## barium metatitanate in Cmcm, (010) surface
r2SCAN+rVV10 results
VBM depth below vacuum: 2.87 eV